A surface Mo atom (bonded to 10 Mo, and to 2 F of the adsorbate; 0.1 Å above the adsorbate-free surface's top heavy atom) beside reacted ClF3 (split into Cl (on Mo) and 3 × F (on Mo)) on pristine molybdenum (110) substrate (surface coverage 0.89 nm⁻²) was studied in PBEsol ΔSCF on r2SCAN+rVV10 geometries (remark: its lab check passed, but had no case like this; other products may be lower), where its Mo 3d5/2 BE (vs. EF, one-point calibration to experiment) equals 227.92 eV and its Mo 3d5/2 core-level shift with respect to the substrate line equals 0.03 eV.